In experiments on LiTaO3 (R3c), the static permittivity is 45 (single crystal). We ran PBEsol on ferroelectric lithium tantalate (space group #161) and found that its static k value is 40.6. In experiments on LiCl (Fm-3m), the static permittivity is 10.62. We ran PBEsol on rock salt lithium chloride and found that its static k value is 11.3.